Computed values

With DFT-r2SCAN, we obtain for NbVNi6 (space group Pmm2) a nearest-neighbour Ni–Ni distance of 2.42 Å, a minimum V–Ni interatomic distance of 2.49 Å and a minimum Nb–Ni interatomic distance of 2.50 Å.

Calculations on SnBa2Te3 (space group P-3m1) with r2SCAN+rVV10 yield a minimum Sn–Te interatomic distance of 3.27 Å and a minimum Ba–Te interatomic distance of 3.47 Å.